La3Ge (space group Pm-3m) was studied in AM05, where its mean density of states in a window of roughly ±0.2 eV centred on E_F equals 1.221 states/eV per atom, its G_Hill equals 28.33 GPa, its E_VRH equals 71.39 GPa, its C11 equals 76.76 GPa, its C12 equals 35.89 GPa and its C44 equals 35.27 GPa.
ScHfIrAg (space group F-43m) (on the lattice of ScHfIrRh) was studied in PBEsol, where its mean density of states in a window of roughly ±0.2 eV centred on E_F equals 0.719 states/eV per atom, its avg. Fermi velocity v_F equals 4.136 10⁵ m/s, its unscreened plasma energy averaged over polarisation directions equals 4.693 eV and its direction-averaged resistivity scaling figure of merit (ρ_0λ) equals 10.08 10⁻¹⁶ Ω m².
In2Te (space group P-3m1) was studied in WC, where its mean density of states in a window of roughly ±0.2 eV centred on E_F equals 0.311 states/eV per atom.
Ta4NbTiC3 (space group P3m1) was studied in HISS (remark: doubtful: the k-mesh, or the interpolation on it, may be too coarse), where its mean density of states in a window of roughly ±0.2 eV centred on E_F equals 0.337 states/eV per atom.
TiAg3Te4 (space group P-43m) was studied in SCAN, where its mean density of states in a window of roughly ±0.2 eV centred on E_F equals 0.879 states/eV per atom.
Within MN15-L, Nb2Cr3Mo (space group R-3m) is found to have a mean density of states in a window of roughly ±0.2 eV centred on E_F of 1.131 states/eV per atom.
Within LDA, MgAlIn2 (space group I-4m2) (biaxially strained by -1.5% in the (001) plane) is found to have a mean density of states in a window of roughly ±0.2 eV centred on E_F of 0.398 states/eV per atom, an avg. Fermi velocity v_F of 12.89 10⁵ m/s and a direction-averaged in-plane stress σ_ip (positive for tension) of -0.836 GPa.
Within HISS+SOC, SrMgAuSi2 (space group I-4m2) is found to have a mean density of states in a window of roughly ±0.2 eV centred on E_F of 0.180 states/eV per atom.
TaIrRhZn (space group I-4m2) (ε_[001] = -0.75%, uniaxial) was studied in r2SCAN, where its mean density of states in a window of roughly ±0.2 eV centred on E_F equals 0.262 states/eV per atom, its avg. Fermi velocity v_F equals 7.492 10⁵ m/s, its elastic strain energy equals 0.410 meV/atom and its uniaxial normal stress (compression negative) equals -1.528 GPa.
Hf2GaSb3 (space group P-4m2) (at 1.5 gigapascals) was studied in r2SCAN, where its mean density of states in a window of roughly ±0.2 eV centred on E_F equals 0.336 states/eV per atom.
Within r2SCAN, TaVC (space group P31m) is found to have a mean density of states in a window of roughly ±0.2 eV centred on E_F of 0.421 states/eV per atom.
VNbC2 (space group P-6m2) was studied in LDA, where its mean density of states in a window of roughly ±0.2 eV centred on E_F equals 0.575 states/eV per atom and its avg. Fermi velocity v_F equals 4.485 10⁵ m/s.
ZrVAg (space group P4/nmm) (at 2.5 gigapascals) was studied in AM05, where its mean density of states in a window of roughly ±0.2 eV centred on E_F equals 0.793 states/eV per atom.
Within PBEsol+D3(BJ), In3B2NP4 (space group R3m) is found to have a mean density of states in a window of roughly ±0.2 eV centred on E_F of 0.099 states/eV per atom.
Within WC, Zr2CS (zirconium carbosulfide) (space group R3m) (remark: doubtful: the average over energy may be far from the value at the Fermi level itself, and can even change the other way) is found to have a mean density of states in a window of roughly ±0.2 eV centred on E_F of 0.119 states/eV per atom.
MoAgPt (space group I4mm) was studied in OFR2, where its mean density of states in a window of roughly ±0.2 eV centred on E_F equals 0.557 states/eV per atom and its avg. Fermi velocity v_F equals 5.428 10⁵ m/s.
NbMoN (space group P4/nmm) (+2% biaxial strain in the (001) plane) was studied in WC, where its mean density of states in a window of roughly ±0.2 eV centred on E_F equals 0.347 states/eV per atom.
Mg3SnTe4 (space group R-3m) was studied in LDA, where its mean density of states in a window of roughly ±0.2 eV centred on E_F equals 0.071 states/eV per atom.
IrPt3 (space group P4/mmm) was studied in PBEsol, where its mean density of states in a window of roughly ±0.2 eV centred on E_F equals 1.619 states/eV per atom, its unscreened plasma energy averaged over polarisation directions equals 7.274 eV, its basal-plane Drude plasma energy ħω_p equals 7.549 eV, its ω_p ∥ c equals 6.689 eV, its direction-averaged resistivity scaling figure of merit (ρ_0λ) equals 4.489 10⁻¹⁶ Ω m² and its ρλ perpendicular to the c-axis equals 4.184 10⁻¹⁶ Ω m².
SrCaPt3Zn (space group R3m) (at 15 gigapascals) was studied in HSE06, where its mean density of states in a window of roughly ±0.2 eV centred on E_F equals 0.200 states/eV per atom.
Nb5Ag (space group P4/mmm) was studied in PBEsol, where its mean density of states in a window of roughly ±0.2 eV centred on E_F equals 0.991 states/eV per atom, its G_Hill equals 38.63 GPa, its E_VRH equals 107.8 GPa, its C11 equals 250.8 GPa, its C12 equals 145.1 GPa and its C13 equals 130.5 GPa.
Ni3Al2Bi (space group P-6m2) was studied in LDA, where its mean density of states in a window of roughly ±0.2 eV centred on E_F equals 0.404 states/eV per atom.
Within PBEsol, Sr2NbO4 (space group I4/mmm) (at 10 gigapascals) is found to have a mean density of states in a window of roughly ±0.2 eV centred on E_F of 0.358 states/eV per atom.
Within PBEsol, PdAg3 (space group P6_3/mmc) is found to have a mean density of states in a window of roughly ±0.2 eV centred on E_F of 0.279 states/eV per atom and a relative energy vs. the Pm-3m polymorph of 6.49 meV/atom.
Within optB88-vdW, MoMn2Pt (space group P4/mmm) (remark: doubtful) is found to have a mean density of states in a window of roughly ±0.2 eV centred on E_F of 0.868 states/eV per atom, an avg. Fermi velocity v_F of 3.745 10⁵ m/s, a near-E_F spin polarization of -33.55 % and a largest on-site spin moment of 1.274 Bohr magnetons.
Within vdW-DF2, NiAuAl2 (space group R3m) is found to have a mean density of states in a window of roughly ±0.2 eV centred on E_F of 0.531 states/eV per atom and an avg. Fermi velocity v_F of 5.414 10⁵ m/s.
Within r²SCAN+rVV10, CsCl-type PdAl ((001) plane strained biaxially by +2.4%, remaining dimensions unchanged) is found to have a mean density of states in a window of roughly ±0.2 eV centred on E_F of 0.308 states/eV per atom, an avg. Fermi velocity v_F of 10.89 10⁵ m/s, an elastic strain energy of 16.88 meV/atom and a direction-averaged in-plane stress σ_ip (positive for tension) of 7.640 GPa.
Ir5Ni (space group P4/mmm) was studied in r²SCAN+SOC, where its mean density of states in a window of roughly ±0.2 eV centred on E_F equals 0.948 states/eV per atom.
Within LDA, Sc2Co3Ga (space group R-3m) (-0.5% uniaxial strain along [1-100]) is found to have a mean density of states in a window of roughly ±0.2 eV centred on E_F of 1.139 states/eV per atom, an elastic strain energy of 0.319 meV/atom and a uniaxial normal stress (compression negative) of -1.012 GPa.
WSn (space group P6/mmm) was studied in HSE06, where its mean density of states in a window of roughly ±0.2 eV centred on E_F equals 0.394 states/eV per atom.
PbSi4C (space group Imm2) was studied in LDA, where its mean density of states in a window of roughly ±0.2 eV centred on E_F equals 0.284 states/eV per atom.
CaMg4Ge3 (space group P4/mmm) was studied in HSE06, where its mean density of states in a window of roughly ±0.2 eV centred on E_F equals 0.121 states/eV per atom.